At the ωB97M-V/SMD//B3LYP-D4 level, the hydrolytic cleavage of Si(CH3)2(OH)-OSi(OH)3 (model cluster for low-k SiOCH) at its Si–O bond with the aid of H3PO4 in aqueous medium (3 added explicit waters, c(etchant) = 1 mol/L, direct no-adduct path instead of the lowest path located) (remark: this method missed its lab check) shows an effective activation Gibbs energy at 25 °C (maximum rise above the lowest preceding minimum, reactants included) of 105.7 kJ/mol.
According to ωB97M-V/SMD//B3LYP-D4, the aqueous Si(OH)2F-OSiH3 + H2SO4 reaction (Si–O cleavage, SiO2 cluster model) (explicit solvation by 3 extra waters, 1 molar etchant in preassociated form, associative channel) (remark: this method missed its lab check) has an effective activation Gibbs energy at 25 °C (maximum rise above the lowest preceding minimum, reactants included) of 71.1 kJ/mol and a decadic logarithm of the Eyring–Polanyi rate per bond in s⁻¹ at 25 °C with the pre-formed etchant complex at 1 mol dm⁻³ of 0.3.
According to r2SCAN-D4/SMD//B3LYP-D4, aqueous-phase In–P bond scission in the InP cluster model In(OH)2(H2O)-PH2 by CH3COOH (1 M etchant, 3 more waters treated explicitly, bond from the metal to the incoming group forms first) (remark: this method missed its lab check; the metal has fewer neighbors than in many solids, so may react far more easily than its film; the metal may hold too few waters; ωB97M-V's barriers on metals are below measured ones) has an effective activation Gibbs energy at 25 °C (maximum rise above the lowest preceding minimum, reactants included) of 85.5 kJ/mol and a log10 of the per-bond transition state theory rate in s⁻¹ at 25 °C in 1 M etchant of -2.2.
According to PBE0-D3(BJ)/SMD//B3LYP-D4, Si(CH3)(OH)2–OSi(OH)3 + HF·H3O⁺ (aqueous Si–O cleavage, low-k OSG cluster model) (explicit solvation by 3 extra waters, 1 molar etchant in preassociated form, associative channel) (remark: this method missed its lab check) has an effective activation Gibbs energy at 25 °C (maximum rise above the lowest preceding minimum, reactants included) of 57.3 kJ/mol and a decadic logarithm of the Eyring–Polanyi rate per bond in s⁻¹ at 25 °C with the pre-formed etchant complex at 1 mol dm⁻³ of 2.8.
According to r2SCAN-D4/SMD//B3LYP-D4, the aqueous cleavage of the Si-N bond of Si(NHSiH3)(NH2)2-NHSiH3 (a cluster model of silicon nitride) by HF with H3O⁺ (3 further explicit waters, etchant at 1 mol/L, its parts already together, associative path) (remark: this method missed its lab check; probably overstates the barrier, as another protonated group would leave first; ωB97M-V's Si-N barriers are far below those from measured etch rates) has an effective activation Gibbs energy at 25 °C (maximum rise above the lowest preceding minimum, reactants included) of 49.6 kJ/mol and a decadic logarithm of the Eyring–Polanyi rate per bond in s⁻¹ at 25 °C with the pre-formed etchant complex at 1 mol dm⁻³ of 4.1.
At the ωB97M-V/C-PCM//B3LYP-D4 level, the solution-phase oxidation by HO2⁻ of the Si–Si linkage in Si(OH)2F–SiH3 (a cluster mimicking silicon, with water as solvent) (with 3 extra water molecules treated explicitly, 1 mol L⁻¹ etchant, oxidation via a multistep mechanism) (remark: this method missed its lab check) shows an effective activation Gibbs energy at 25 °C (maximum rise above the lowest preceding minimum, reactants included) of 39.9 kJ/mol and a log10 of the per-bond transition state theory rate in s⁻¹ at 25 °C in 1 M etchant of 5.8.
According to ωB97M-V/SMD//B3LYP-D4, the aqueous cleavage of the Ge-H bond of GeH(GeH3)2-H (a cluster model of germanium) by OH⁻ with N(CH3)4⁺ (3 more waters included explicitly, 1 mol dm⁻³ etchant with its components already associated, proceeds directly with no adduct) (remark: this method missed its lab check; rough, as its top isn't a saddle; ωB97M-V's barriers for Ge and SiGe are far above those from measured etch rates) has an effective activation Gibbs energy at 25 °C (maximum rise above the lowest preceding minimum, reactants included) of 109.5 kJ/mol and a decadic logarithm of the Eyring–Polanyi rate per bond in s⁻¹ at 25 °C with the pre-formed etchant complex at 1 mol dm⁻³ of -6.4.
According to ωB97M-V/C-PCM//B3LYP-D4, the aqueous cleavage of the Ga-O bond of Ga(OH)2(H2O)-OSn(OH)3 (a cluster model of an oxide of In, Ga, Zn or Sn, such as IGZO or ITO) by F⁻ (1 M etchant, 3 more waters treated explicitly, bond from the metal to the incoming group forms first) (remark: this method missed its lab check; the metal has fewer neighbors than in many solids, so may react far more easily than its film; the metal may hold too few waters; ωB97M-V's barriers on metals are below measured ones; forms with a further bridge, which can be much lower, were left out) has an effective activation Gibbs energy at 25 °C (maximum rise above the lowest preceding minimum, reactants included) of 24.4 kJ/mol and a log10 of the per-bond transition state theory rate in s⁻¹ at 25 °C in 1 M etchant of 8.5.
At the ωB97M-V/SMD//B3LYP-D4 level, the breaking of the zinc–oxygen bond by aqueous H2PO4⁻ in the Zn(OH)(H2O)2–OZn(OH)(H2O)2 cluster model of indium, gallium, zinc or tin oxide (for example IGZO or ITO) (3 additional explicit waters, etchant concentration 1 mol L⁻¹, via initial coordination of the entering ligand to the metal, not the lowest route located) (remark: this method missed its lab check; the metal has fewer neighbors than in many solids, so may react far more easily than its film; the metal may hold too few waters; ωB97M-V's barriers on metals are below measured ones; forms with a further bridge, which can be much lower, were left out) shows an effective activation Gibbs energy at 25 °C (maximum rise above the lowest preceding minimum, reactants included) of 33.7 kJ/mol.
According to ωB97M-V/C-PCM//B3LYP-D4, the oxidative attack of H2O2 on the Si–Ge bond of the SiH2(OH)–Ge(GeH3)3 cluster model of SiGe in water (with 3 extra water molecules treated explicitly, 1 mol L⁻¹ etchant, oxidation via a multistep mechanism) (remark: this method missed its lab check; ωB97M-V's barriers for Ge and SiGe are far above those from measured etch rates) has an effective activation Gibbs energy at 25 °C (maximum rise above the lowest preceding minimum, reactants included) of 97.4 kJ/mol and a log10 of the per-bond transition state theory rate in s⁻¹ at 25 °C in 1 M etchant of -4.3.
At the ωB97M-V/SMD//B3LYP-D4 level, hydrolysis of the Si–N bond in the silicon nitride cluster model Si(NH2)2F-NHSiH3 by water in aqueous solution (associative pathway in pure water, 4 extra explicit H2O) (remark: this method missed its lab check; ωB97M-V's Si-N barriers are far below those from measured etch rates) shows an effective activation Gibbs energy at 25 °C (maximum rise above the lowest preceding minimum, reactants included) of 59.3 kJ/mol and a log₁₀(k_TST/s⁻¹) per bond (pure H₂O, 25 °C) of 2.4.
According to ωB97M-V/C-PCM//B3LYP-D4, the Si-Ge bond-breaking step in wet etching of SiGe (modeled by the SiH3-GeH3 cluster) by liquid water (in pure water, 3 extra waters treated explicitly, associative pathway other than the most favorable one found) (remark: this method missed its lab check; rough, as a constrained structure stands in for a saddle; ωB97M-V's barriers for Ge and SiGe are far above those from measured etch rates) has an effective activation Gibbs energy at 25 °C (maximum rise above the lowest preceding minimum, reactants included) of 134.2 kJ/mol.
At the ωB97M-V/SMD//B3LYP-D4 level, the aqueous cleavage of the Ge-Ge bond of Ge(GeH3)(OH)2-GeH3 (a cluster model of germanium) by F⁻ (3 further explicit waters, etchant at 1 mol/L, direct path with no adduct) (remark: this method missed its lab check; ωB97M-V's barriers for Ge and SiGe are far above those from measured etch rates) shows an effective activation Gibbs energy at 25 °C (maximum rise above the lowest preceding minimum, reactants included) of 117.9 kJ/mol, a log10 of the per-bond transition state theory rate in s⁻¹ at 25 °C in 1 M etchant of -7.9 and an Eyring log(k_2/M⁻¹ s⁻¹) per bond at 25 °C and infinite dilution of -7.9.
At the r2SCAN-D4/SMD//B3LYP-D4 level, W–O bond cleavage in WO2(OH)-OWO2OH (a cluster model of WO3) by H2O2 in aqueous solution with the reagent's O–O bond left intact (1 M etchant, 3 more waters treated explicitly, bond from the metal to the incoming group forms first) (remark: this method missed its lab check; a lower path may exist; the metal has fewer neighbors than in many solids, so may react far more easily than its film; the metal may hold too few waters; ωB97M-V's barriers on metals are below measured ones; forms with a further bridge, which can be much lower, were left out) shows an effective activation Gibbs energy at 25 °C (maximum rise above the lowest preceding minimum, reactants included) of 49.9 kJ/mol and a log10 of the per-bond transition state theory rate in s⁻¹ at 25 °C in 1 M etchant of 4.0.
According to DLPNO-CCSD(T)/CBS//B3LYP-D4 plus ωB97M-V/SMD solvation, OH⁻-induced aluminum–nitrogen bond scission in [Al(OH)3–NH2]⁻(aq) (a molecular model of AlN under basic conditions) (microsolvated by 3 additional H2O, c(etchant) = 1 mol/L, bond hydrolysis) (remark: this method missed its lab check; continuum solvation is poor at so high a charge; the metal has fewer neighbors than in many solids, so may react far more easily than its film; the metal may hold too few waters; ωB97M-V's barriers on metals are below measured ones) has an effective activation Gibbs energy at 25 °C (maximum rise above the lowest preceding minimum, reactants included) of 7.1 kJ/mol and a log10 of the per-bond transition state theory rate in s⁻¹ at 25 °C in 1 M etchant of 11.6.
At the LC-ωPBE-D3(BJ)/SMD//B3LYP-D4 level, the aqueous cleavage of the Si-O bond of Si(OH)3-OH by acetic acid (3 additional explicit waters, etchant concentration 1 mol/L, associative mechanism, alternative to the lowest-energy path located) (remark: this method missed its lab check) shows an effective activation Gibbs energy at 25 °C (maximum rise above the lowest preceding minimum, reactants included) of 73.0 kJ/mol.
According to ωB97M-V/C-PCM//B3LYP-D4, the attack of aqueous H3PO4 that severs the Zn–O bond of Zn(OH)(H2O)2–OSn(OH)3 (a molecular model of indium, gallium, zinc or tin oxides such as IGZO or ITO) (1 M etchant, 3 more waters treated explicitly, bond from the metal to the incoming group forms first) (remark: this method missed its lab check; the metal has fewer neighbors than in many solids, so may react far more easily than its film; the metal may hold too few waters; ωB97M-V's barriers on metals are below measured ones; forms with a further bridge, which can be much lower, were left out) has an effective activation Gibbs energy at 25 °C (maximum rise above the lowest preceding minimum, reactants included) of 20.8 kJ/mol and a log10 of the per-bond transition state theory rate in s⁻¹ at 25 °C in 1 M etchant of 9.2.
According to PBE0-D3(BJ)/SMD//B3LYP-D4, the aqueous reaction between HF and Si(OH)3-C(SiH3)3 (a cluster analogue of SiC or SiCO) that breaks the Si–C linkage (plus 3 explicit H2O, etchant conc. 1 M, proceeding associatively) (remark: this method missed its lab check; rough, as its top isn't a saddle) has an effective activation Gibbs energy at 25 °C (maximum rise above the lowest preceding minimum, reactants included) of 101.8 kJ/mol and a log10 of the per-bond transition state theory rate in s⁻¹ at 25 °C in 1 M etchant of -5.0.
According to r2SCAN-D4/SMD//B3LYP-D4, Si-C bond breaking by HF in the water-solvated SiF3-CH3 cluster model of a low-permittivity organosilicate (plus 6 explicit H2O, etchant conc. 1 M, proceeding associatively) (remark: this method missed its lab check) has an effective activation Gibbs energy at 25 °C (maximum rise above the lowest preceding minimum, reactants included) of 128.7 kJ/mol and a log10 of the per-bond transition state theory rate in s⁻¹ at 25 °C in 1 M etchant of -9.8.
At the ωB97M-V/C-PCM//B3LYP-D4 level, the aqueous cleavage of the In-N bond of In(OH)2(H2O)-NHIn(OH)2(H2O) (a cluster model of InN) by HF (3 further explicit waters, etchant at 1 mol/L, a path on which the metal first binds the new group) (remark: this method missed its lab check; the metal has fewer neighbors than in many solids, so may react far more easily than its film; the metal may hold too few waters; ωB97M-V's barriers on metals are below measured ones; forms with a further bridge, which can be much lower, were left out) shows an effective activation Gibbs energy at 25 °C (maximum rise above the lowest preceding minimum, reactants included) of 83.2 kJ/mol and a log10 of the per-bond transition state theory rate in s⁻¹ at 25 °C in 1 M etchant of -1.8.
At the ωB97M-V/SMD//B3LYP-D4 level, the wet-etch step in which aqueous OH⁻ cleaves the SiC or SiCO model cluster Si(OH)3-CH2SiH3 at the Si-C bond (1 further explicit water, etchant at 1 mol/L, associative path) (remark: this method missed its lab check; with so few waters the separated reactants lie too high, so the etchant seems too reactive) shows an effective activation Gibbs energy at 25 °C (maximum rise above the lowest preceding minimum, reactants included) of 88.0 kJ/mol, a log10 of the per-bond transition state theory rate in s⁻¹ at 25 °C in 1 M etchant of -2.6 and an Eyring log(k_2/M⁻¹ s⁻¹) per bond at 25 °C and infinite dilution of 1.4.
According to ωB97M-V/SMD//B3LYP-D4, Zr–O bond cleavage in Zr(OH)2F-OZr(OH)3 (a cluster model of ZrO2) by HF2⁻ in aqueous solution (1 M etchant, 3 more waters treated explicitly, bond from the metal to the incoming group forms first) (remark: this method missed its lab check; the metal has fewer neighbors than in many solids, so may react far more easily than its film; the metal may hold too few waters; ωB97M-V's barriers on metals are below measured ones; forms with a further bridge, which can be much lower, were left out) has an effective activation Gibbs energy at 25 °C (maximum rise above the lowest preceding minimum, reactants included) of 57.3 kJ/mol and a log10 of the per-bond transition state theory rate in s⁻¹ at 25 °C in 1 M etchant of 2.8.
At the PBE0-D3(BJ)/SMD//B3LYP-D4 level, Sn-N bond breaking at the oxidized surface of tin nitride (modeled by the cluster Sn(OH)3-NHSn(OH)3) by an aqueous F⁻ etchant (1 M etchant, 3 more waters treated explicitly, bond from the metal to the incoming group forms first) (remark: this method missed its lab check; the metal has fewer neighbors than in many solids, so may react far more easily than its film; the metal may hold too few waters; ωB97M-V's barriers on metals are below measured ones; forms with a further bridge, which can be much lower, were left out) shows an effective activation Gibbs energy at 25 °C (maximum rise above the lowest preceding minimum, reactants included) of 66.3 kJ/mol and a log10 of the per-bond transition state theory rate in s⁻¹ at 25 °C in 1 M etchant of 1.2.
At the PBE0-D3(BJ)/SMD//B3LYP-D4 level, Si–N bond cleavage by HF at Si(NH2)2-NH in the Si(NH2)2NH(SiH2NH)3 ring (silicon nitride cluster model) in aqueous solution (3 additional explicit waters, etchant concentration 1 mol/L, associative mechanism, alternative to the lowest-energy path located) (remark: this method missed its lab check; ωB97M-V's Si-N barriers are far below those from measured etch rates) shows an effective activation Gibbs energy at 25 °C (maximum rise above the lowest preceding minimum, reactants included) of 61.8 kJ/mol.